Computed values

LaNi$_{2}$Si$_{3}$ (lanthanum nickel silicide) in P6/mmm was studied in PET-OMAD-S (machine-learned potential), where its volume equals 15 Å³ per atom.
MnFe2Ni3 in C2/m (-0.5% biaxial strain in the (100) plane) was studied in r²SCAN, where its density of states within about 0.4 eV of the Fermi level equals 0.631 states/eV per atom, its spin polarisation near the Fermi level equals -45.80 % and its largest spin moment on one atom equals 3.368 μB.
kesterite-type Cu$_{2}$S$_{4}$SnZn ([100] axis strained uniaxially by +1.5%) was studied in PET-OMAD-S+D3(BJ) (machine-learned potential), where its energy relative to the unstrained cell equals 0.538 meV/atom and its uniaxial stress, positive in tension equals 0.641 GPa.
MgCdZnO3 in P3m1 (+4.5% uniaxial strain along [0001]) was studied in GW (G0W0 from PBE), where its calculated band gap equals 1.0 eV.
Within PBE+D3(BJ), PtSeTe in P3m1 is found to have an elastic constant C33 of 76.14 GPa and an elastic constant C44 of 46.45 GPa.
Within PBEsol, the Nb-Ag compound NbAg in Cmmm is found to have a volume of 17 Å³ per atom.
TiFe2Co2Ni7 in P-4m2 (on the lattice of MnFe2Co2Ni7) was studied in PBEsol, where its density of states within about 0.4 eV of the Fermi level equals 0.811 states/eV per atom, its spin polarisation near the Fermi level equals -36.15 % and its largest spin moment on one atom equals 2.755 μB.
Within MACE-MPA-0 (machine-learned potential), Al$_{3}$As$_{2}$Sb in P3m1 ((0001) in-plane biaxial strain of -3%) is found to have a lowest optical phonon at the zone centre (negative if imaginary) of 55.83 cm⁻¹.